DFT results

According to PBEsol (partly with r²SCAN force constants) + T-matrix and Boltzmann transport, Re on Si's site in 3C-SiC (space group F-43m) (charge +1, 2 unpaired electrons, no free-carrier scattering) (remark: the same calculation in r2SCAN missed its lab check on dopants that give free carriers; the defect's scattering is probably a little low; leaves out scattering by the defect's spin or reorientation; rough, as it's largely extrapolated to long waves) has a κ_lat(300 K) at a defect concentration of 1×10²¹ cm⁻³ of 42.5 W/m·K.